formula & space group & system & theory & result \\
\hline
V0.25Cr0.75 & Im-3m & random alloy & r2SCAN & ⟨d$_{NN}$(V–V)⟩ 2.58 angstrom; mean V–Cr NN distance 2.57 angstrom; ⟨d$_{NN}$(Cr–Cr)⟩ 2.56 angstrom \\
NbSe$_{0.5}$S$_{1.5}$ & P6$_{3}$/mmc, hexagonal & substitutionally disordered alloy & r2SCAN+rVV10 & mean Nb–Se NN distance 2.61 angstrom; mean Nb–S NN distance 2.48 angstrom \\
Fe$_{1.25}$In$_{0.75}$O$_{3}$ & R$\bar{3}$c, rhombohedral & substitutionally disordered alloy & r2SCAN+U & mean Fe–O NN distance 2.06 angstrom; mean In–O NN distance 2.17 angstrom \\
Zn$_{0.5}$Fe$_{0.5}$Cr$_{2}$O$_{4}$ & Fd$\bar{3}$m, cubic & substitutionally disordered alloy & r2SCAN+U & mean Zn–O NN distance 1.97 angstrom; mean Fe–O NN distance 2.00 angstrom \\